| crystal | case | method | remark | Fermi-level-independent charge state in the band gap of amorphous InGaZnO4 [e] |
|---|---|---|---|---|
| interstitial F atom in the vicinity of the a-SiO2/a-InGaZnO4 interface | 1.7 Å into amorphous InGaZnO4 from interface 2, bonded to 1 Ga + 1 Zn at charge +1 and to 1 In + 1 Zn at charge -1 | TASK | one site in one model; shallow levels aren't counted; its depth differs with its charge | -1 |
| Sn substituting for Ga, with F added, near the a-HfO2/a-InGaZnO4 interface | 2.9 Å from interface 1 on the amorphous InGaZnO4 side | DFT (r2SCAN) | one site in one model; shallow levels aren't counted; its depth differs with its charge | 0.00 |